Formula & System & Functional & Remark & ΔE_ads relative to the clean surface (positive = weaker adsorption) [eV] \\
\hline
cyclo[CCH2CH2CHCHCH2CH2CH] adsorbed on Ir(111) precovered with 3.7 N per nm² & 1.61 nm² cell & optB88-vdW//rev-vdW-DF2 & the same calculation in rev-vdW-DF2 missed its lab check on clean surfaces; the clean surface's cell may differ in width & 0.23 \\
(CH3)2NNH2 adsorbed on C6H6-precovered Mo(110) with 1.7 C6H6 per nm² & 1.75 nm² surface supercell & r²SCAN+rVV10//rev-vdW-DF2 & the same calculation in rev-vdW-DF2 missed its lab check on clean surfaces; the clean surface's cell may differ in width & 0.47 \\
CO* on Si-terminated NiSi2(111) precovered with 10.4 Si*/nm² & 1.15 nm² surface supercell & RPBE//rev-vdW-DF2 & the same calculation in rev-vdW-DF2 missed its lab check on clean surfaces; it binds differently on the clean surface & 0.16 \\
SiH3SiH2SiH2(ads) on CoSi2(111) (Si-term., 1.8 PF3/nm² preadsorbed) & 1.12 nm² surface supercell & RPBE//rev-vdW-DF2 & the same calculation in rev-vdW-DF2 missed its lab check on clean surfaces; a pose with a barely broken bond is lower; an adsorbed state may be short-lived & 0.12 \\
SiH4 adsorbed on Si-terminated MnP-type RhSi(011) (axes b < a < c) precovered with 15.2 Si per nm² & 1.58 nm² cell & optB88-vdW//rev-vdW-DF2 & the same calculation in rev-vdW-DF2 missed its lab check on clean surfaces; it binds differently on the clean surface & 0.02 \\
SiH2I adsorbed on Ni/Si-terminated NiSi(111) precovered with 1.3 iPr-amd per nm² & 1.54 nm² cell, iPr-amd: N,N'-diisopropylacetamidinate & optB88-vdW//rev-vdW-DF2 & the same calculation in rev-vdW-DF2 missed its lab check on clean surfaces; the clean surface's cell may differ in width & 0.16 \\
Al(CH3)3(ads) on F-precovered Ru(0001) with an F areal density of 11.8 × 10^14 cm⁻² & 1.02 nm² surface supercell & optB88-vdW//rev-vdW-DF2 & the same calculation in rev-vdW-DF2 missed its lab check on clean surfaces; it may split as it lands; an adsorbed state may be short-lived; it binds differently on the clean surface & 0.03 \\
Al(CH3)2 on the Al/Sc-terminated (111) surface of Al3Sc at an initial Cl coverage of 8.6 atoms nm⁻² & 1.16 nm² surface supercell & optB88-vdW//rev-vdW-DF2 & the same calculation in rev-vdW-DF2 missed its lab check on clean surfaces; the layer rearranges into a higher form than its reference, and a lower one may exist; it binds differently on the clean surface & 0.03 \\
SiH3SiH2(ads) on TaSi2(10-12) (Si-term., 7.9 CH3/nm² preadsorbed) & 1.53 nm² surface supercell & optB88-vdW//rev-vdW-DF2 & the same calculation in rev-vdW-DF2 missed its lab check on clean surfaces; the surface itself rearranges; the layer rearranges into a higher form than its reference, and a lower one may exist; an adsorbed state may be short-lived; the layer has a lower arrangement that the search missed; the clean surface was searched harder than the layer & 0.44 \\
Rh(CH2CHCH2)3 adsorbed on CH2CHCH2-precovered Rh(211) with 2.2 CH2CHCH2 per nm² & 1.78 nm² surface supercell & optB88-vdW//rev-vdW-DF2 & the same calculation in rev-vdW-DF2 missed its lab check on clean surfaces; an adsorbed state may be short-lived; it may split as it lands & 2.13 \\
SiH3CH3 adsorbed on Si-terminated Mo3Si(110) precovered with 17.7 Si per nm² & 1.35 nm² cell & RPBE//rev-vdW-DF2 & the same calculation in rev-vdW-DF2 missed its lab check on clean surfaces; the search may have missed a lower arrangement of the layer; it binds differently on the clean surface & 0.97 \\
Al(CH3)3 adsorbed on Al-terminated RuAl(100) precovered with 13.0 F per nm² & 1.07 nm² surface supercell & optB88-vdW//rev-vdW-DF2 & the same calculation in rev-vdW-DF2 missed its lab check on clean surfaces; the surface itself rearranges; the layer rearranges into a higher form than its reference, and a lower one may exist; it binds differently on the clean surface & 0.19 \\
SiH3SiH2 adsorbed on Ru/Si-terminated CsCl-type RuSi(110) precovered with 3.1 PF3 per nm² & 0.97 nm² cell & r²SCAN+rVV10//rev-vdW-DF2 & the same calculation in rev-vdW-DF2 missed its lab check on clean surfaces; an adsorbate has partly split; a bond is so stretched that an adsorbate may be little more than its pieces; an adsorbed state may be short-lived & 0.38 \\
IrF6 on the Al/Ir-terminated (110) surface of IrAl at an initial CH3 coverage of 6.8 nm⁻² & 1.02 nm² surface supercell & rev-vdW-DF2 & this method missed its lab check on clean surfaces; an adsorbed state may be short-lived; the surface itself rearranges; it may split as it lands & 0.38 \\
Al(CH3)2Cl adsorbed on Al-terminated γ-TiAl(110) precovered with 6.6 I per nm² & 1.37 nm² surface supercell & optB88-vdW//rev-vdW-DF2 & the same calculation in rev-vdW-DF2 missed its lab check on clean surfaces; the surface itself rearranges; the layer rearranges into a higher form than its reference, and a lower one may exist; an adsorbed state may be short-lived; may include a further rebuilding of the surface; it binds differently on the clean surface & 0.30 \\
AlH(CH3) adsorbed on Al-terminated θ-CuAl2(001) precovered with 3.8 (Cp) per nm² & 1.83 nm² surface supercell & r²SCAN+rVV10//rev-vdW-DF2 & the same calculation in rev-vdW-DF2 missed its lab check on clean surfaces; the surface itself rearranges; an adsorbed state may be short-lived; the search may have missed a lower arrangement of the layer; the clean surface's cell may differ in width & 0.97 \\
Ti(CH3CH(CH3)O)4 adsorbed on Si-terminated C54-TiSi2(111) precovered with 7.7 Cl per nm² & 1.82 nm² surface supercell & r²SCAN+rVV10//rev-vdW-DF2 & the same calculation in rev-vdW-DF2 missed its lab check on clean surfaces; the surface itself rearranges; an adsorbed state may be short-lived; may include a further rebuilding of the surface; the clean surface was searched harder than the layer; it binds differently on the clean surface & 1.28 \\
SiHCl3 adsorbed on Si-terminated NbSi2(10-12) precovered with 16.3 F per nm² & 1.53 nm² cell & optB88-vdW//rev-vdW-DF2 & the same calculation in rev-vdW-DF2 missed its lab check on clean surfaces; the surface itself rearranges; an adsorbed state may be short-lived; the layer has a lower arrangement that the search missed; may include a further rebuilding of the surface & 0.07 \\
RhCl(CO)2 on the Al/Rh-terminated (110) surface of RhAl at an initial CH3CH(CH2)CH3 coverage of 3.0 nm⁻² & 1.01 nm² surface supercell & optB88-vdW//rev-vdW-DF2 & the same calculation in rev-vdW-DF2 missed its lab check on clean surfaces; an adsorbed state may be short-lived; it may split as it lands & 0.13 \\
SiH4 on the Co/Si-terminated (100) surface of CoSi at an initial PF3 coverage of 4.3 nm⁻² & 1.17 nm² surface supercell & RPBE//rev-vdW-DF2 & the same calculation in rev-vdW-DF2 missed its lab check on clean surfaces; it may split as it lands & 0.30 \\
SiHI2 on Si-precovered (15.3 nm⁻²) Ni-terminated δ-Ni2Si(100), b<a<c & 1.05 nm² surface supercell & r²SCAN+rVV10//rev-vdW-DF2 & the same calculation in rev-vdW-DF2 missed its lab check on clean surfaces; an adsorbed state may be short-lived & 1.89 \\
SiHCl3* on Si-terminated IrSi(011) (b < a < c) at a preadsorbed Ir coverage of 19.1 nm⁻² & 1.57 nm² surface supercell & RPBE//rev-vdW-DF2 & the same calculation in rev-vdW-DF2 missed its lab check on clean surfaces; the surface itself rearranges; it may split as it lands; it binds differently on the clean surface & -0.06 \\
H2 on the Al/Co-terminated (110) surface of CoAl at an initial CH3 coverage of 7.7 nm⁻² & 0.91 nm² surface supercell & rev-vdW-DF2 & this method missed its lab check on clean surfaces; it may split as it lands; an adsorbed state may be short-lived & -0.03 \\
Ni(iPr-dad)2 adsorbed on Al/Ni-terminated NiAl(110) precovered with 21.9 Ni per nm² & 1.64 nm² cell, iPr-dad: 1,4-diisopropyl-1,4-diazabutadiene & r²SCAN+rVV10//rev-vdW-DF2 & the same calculation in rev-vdW-DF2 missed its lab check on clean surfaces; may include the slab's own magnetism; it binds differently on the clean surface & -1.96 \\